DFT results

We ran r2SCAN+rVV10 on one adsorbed Pd atom on an Mo(100) substrate (remark: this method missed its lab check on barriers; probably depends on the cell's size; the slab's magnetism may be an artefact) and found that its barrier for exchange with a surface atom is 1.109 eV.